Computed values

Calculations on the (10-10) surface plane of C14 Cr2Ti in P63/mmc, hexagonal (film 8.4 angstroms in thickness) with hybrid DFT (HSE06) yield a vacuum work function of 3.9 eV.
Calculations on a neutral Te-on-Bi antisite in a sheet of SiBiTe3 (30-atom cell) with mTASK yield a vacuum work function of 3.9 eV.
With DFT (r2SCAN), we obtain for the (100) surface of MnFe2Pt in I4/mmm (3.6 Å film) (remark: not the ground state) a vacuum work function of 4.2 eV.
Calculations on a slab model of the (100) surface of Co2CaP2 (≈8-Å-thick layer, indices in the ordered crystal's lattice basis) with hybrid DFT (HSE06) yield a vacuum work function of 3.9 eV.
Calculations on Nb replacing Hf in a sheet of HfSHBr (1 of 9 replaced) with DFT (r2SCAN) (remark: doubtful) yield a vacuum work function of 5.3 eV.
With hybrid DFT (HSE06), we obtain for the (0001) surface of GdCd3 in P63/mmc (4.9 Å film) a vacuum work function of 3.7 eV.
With v2-sregTM, we obtain for the (001) surface plane of CoSeS in P213, cubic (film 11.1 angstroms in thickness) a vacuum work function of 4.8 eV.
Calculations on the (001) surface plane of InMgCa in Pnma, orthorhombic (film 8.7 angstroms in thickness) with AM05 yield a vacuum work function of 2.6 eV.